Computed values

With harmonic transition-state theory on rev-vdW-DF2, we obtain for the reaction Ti(CH2)(CH3)Cp2* → Ti(CH3)Cp2* + CH2* on Si/Ti-terminated Ti5Si3(0001) (remark: this method missed its lab check on barriers; the program warned about an electronic state; an adsorbate's ring lies on the surface, and has nearly left its metal; the barrier may be far too high, as the path may not begin at the reactant's lowest pose) a log10 of the backward rate constant in site⁻¹ s⁻¹ at 300 °C and unit coverages of -14.4.
Calculations on the reaction WF6* + H* → WF5* + HF* on W(110) with harmonic transition-state theory on rev-vdW-DF2 (remark: this method missed its lab check on barriers; only an estimate, as no saddle converged; further bonds break past the saddle) yield a log10 of the backward rate constant in site⁻¹ s⁻¹ at 300 °C and unit coverages of 2.8.
With harmonic transition-state theory on rev-vdW-DF2, we obtain for the reaction Si2H6* → 2 SiH3* on Si-terminated tetragonal MoSi2(112) precovered with 4.0 N(CH3)2 per nm² (1.24 nm² cell) (remark: this method missed its lab check on clean surfaces' barriers; an adsorbed state may be short-lived; the barrier may be too high, as the path starts above the reactants' lowest state) a log10 of the backward rate constant in site⁻¹ s⁻¹ at 300 °C and unit coverages of -2.7.
Calculations on the reaction Ru(C6H6)(chd)* + O* → Ru(C6H6)* + cyclo[CH(O)CH2CH2CHCHCH]* on Ru(10-11) (chd: 1,3-cyclohexadiene) with harmonic transition-state theory on rev-vdW-DF2 (remark: this method missed its lab check on barriers; an adsorbate's ring lies on the surface, and has nearly left its metal; the path may rise further; only an estimate, as no saddle converged) yield a log10 of the backward rate constant in site⁻¹ s⁻¹ at 300 °C and unit coverages of -16.8.
With harmonic transition-state theory on RPBE//rev-vdW-DF2, we obtain for the reaction Co(CH2CHCH2)(CO)3* → Co(CO)3* + CH2CHCH2* on Co/Si-terminated CoSi2(110) (remark: the path may rise further; only an estimate, as no saddle converged; further bonds break past the saddle) a log10 of the backward rate constant in site⁻¹ s⁻¹ at 300 °C and unit coverages of -4.5 and a log10 of the reactive sticking coefficient at 300 °C of -8.0.
Calculations on the reaction Hf(cyclo[C(CH2)CHCHCHCH])(MeCp)* → Hf(MeCp)* + cyclo[C(CH2)CHCHCHCH]* on Hf/N-terminated HfN(100) with harmonic transition-state theory on rev-vdW-DF2 (remark: this method missed its lab check on barriers; the barrier may be far too high, as the path may not begin at the reactant's lowest pose; DFT didn't follow the whole path) yield a log10 of the backward rate constant in site⁻¹ s⁻¹ at 300 °C and unit coverages of 6.2.
Calculations on the reaction SiH3CH3* → CH3* + SiH3* on Ni-terminated δ-Ni2Si(100) (axes b < a < c) precovered with 2.9 PF3 per nm² (1.05 nm² cell) with harmonic transition-state theory on r²SCAN+rVV10//rev-vdW-DF2 (remark: the same calculation in rev-vdW-DF2 missed its lab check on clean surfaces' barriers; the layer rearranges into a higher form than its reference, and a lower one may exist; the barrier may be too high, as the path starts above the reactants' lowest state) yield a log10 of the backward rate constant in site⁻¹ s⁻¹ at 300 °C and unit coverages of -0.3.
Calculations on the reaction Cu(dmap)2* + H* → Cu(dmap)* + Hdmap* on Al/Cu-terminated θ-CuAl2(101) (Hdmap: 1-dimethylamino-2-propanol, dmap: 1-dimethylamino-2-propoxide) with harmonic transition-state theory on rev-vdW-DF2 (remark: this method missed its lab check on barriers; the barrier may be far too high, as the path may not begin at the reactant's lowest pose; only an estimate, as no saddle converged) yield a log10 of the backward rate constant in site⁻¹ s⁻¹ at 300 °C and unit coverages of 3.9.